{"compound": "half-Heusler TiPtSn", "space_group": "F-43m", "method": "DFT-HSE06", "calculated band gap [eV]": 1.31}
{"compound": "NpB2", "space_group": "P6/mmm", "method": "DFT-r2SCAN", "sizes of spin moments (with spin-orbit coupling, Np) [μB]": 2.37, "net spin moment (with spin-orbit coupling) [μB per formula unit]": 2.62}
{"compound": "In2RhSc", "space_group": "I4/mmm", "method": "DFT-r2SCAN", "width of hyperbolic range [eV]": 0.00, "mean interband ε2 from 800 to 2500 nm": 47}
{"compound": "GaRh4Y5", "space_group": "P4/mmm", "method": "DFT-r2SCAN", "volume [Å³/atom]": 20.5}
{"compound": "AgBiPtS3", "space_group": "P212121", "method": "r2SCAN shifted to the HSE06 gap + SOC", "calculated onset above band gap [eV]": 0.10, "onset of direct absorption at 10 per μm [eV]": 1.80, "direct absorption at 589 nm [per μm]": 23, "efficiency of an ideal solar cell 0.5 μm thick by direct absorption [%]": 30.2}
{"compound": "Ti3Ga2Al", "space_group": "Cmmm", "method": "DFT-r2SCAN", "mean Bader charge (Ti) [e]": 0.89, "mean Bader charge (Ga) [e]": -1.22, "mean Bader charge (Al) [e]": -0.22}
{"compound": "GdH3NiO7S", "space_group": "Pnma", "method": "r2SCAN+U", "Curie Weiss temperature [K]": -5.1}
{"compound": "AcPa3O8", "space_group": "R-3m", "method": "DFT-r2SCAN", "calculated band gap [eV]": 0.00}